Calculated properties

PBEsol+DMFT run on CaNiAsN (P4/nmm), (100) surface, 7.3 Å film finished: largest long-lived d-shell local moment in the paramagnetic state = 0.019 μB, max. instantaneous d moment = 0.736 μB, mass enhancement m*/m = 1.027
HSEsol+SOC run on AlPtLu (Pnma), (001) surface, 11.5 Å film (remark: doubtful: it includes the strain energy of another functional's geometry) finished: surface formation energy = 1.85 J m⁻²